DFT results

| Compound | Space group | Functional | Remark | Frequency of the lowest Γ-point optical mode (negative values denote imaginary frequencies) [cm-1] |
|---|---|---|---|---|
| TaNbC2 | P4/mmm | GGA-PBEsol | - | 183.5 |
| HfTi2N3 | P-3m1 | SevenNet-l3i5 (machine-learned potential) | - | 123.9 |
| orthorhombic PtPdGe2 | #31 | MACE-MPA-0 (machine-learned potential) | - | 56.18 |
| orthorhombic TiSnSe4 | #74 | PET-OMAD-S (machine-learned potential) | - | -28.22 |
| ErRuNiSi2 | I-4m2 | MACE-MPA-0 (machine-learned potential) | - | 107.5 |
| CoAgAs2 | P-3m1 | SevenNet-l3i5 (machine-learned potential) | - | 67.38 |
| monoclinic LiAg2 | #10 | GGA-PBEsol | - | 57.32 |
| rhombohedral In5NAs4 | #160 | PET-MAD-S 1.6 (machine-learned potential) | - | 31.86 |
| tetragonal BaCoNiAs2 | #119 | SevenNet-l3i5 (machine-learned potential) | - | 32.21 |
| VNbO4 | Imm2 | PET-OMat-S (machine-learned potential) | - | 91.37 |
| Nb2W3 | C2/m | SevenNet-0 (machine-learned potential) | - | 65.06 |
| trigonal InGaAlP3 | #156 | GGA-PBE | - | 58.57 |
| monoclinic Ta2NbAl9 | #12 | SevenNet-0 (machine-learned potential) | - | 66.05 |
| Zn2SeTe | P3m1 | PET-OMAD-S (machine-learned potential) | - | 43.67 |
| orthorhombic Ta2VSi6 | #21 | PET-MAD-S 1.6 (machine-learned potential) | - | 128.7 |
| rhombohedral CdHgSTe | #160 | PET-OMat-S (machine-learned potential) | - | 16.31 |
| trigonal Zn3SSeTe | #156 | PET-OMat-S (machine-learned potential) | - | 39.59 |
| TiCuAl2 | Imm2 | EAM (force field) | doubtful: it relaxed to a cell whose proportions differ from the given one's by over 8% | 89.59 |
| orthorhombic ordered Mg0.8Zn0.2O | #71 | rigid-ion Morse (force field) | - | 158.8 |
| orthorhombic ordered CrP0.5As0.5 | #31 | PET-OMat-S (machine-learned potential) | - | 146.7 |
| tetragonal ordered Mg0.2Zn0.8S | #82 | MACE-MPA-0 (machine-learned potential) | - | 92.93 |
| MgSnN2 | P3m1 | GGA-PBEsol | - | 125.5 |
| rhombohedral MoSeTe | #160 | SevenNet-0+D3(BJ) (machine-learned potential) | - | 95.68 |
| orthorhombic MoGeSi | #62 | MACE-MPA-0 (machine-learned potential) | - | 109.2 |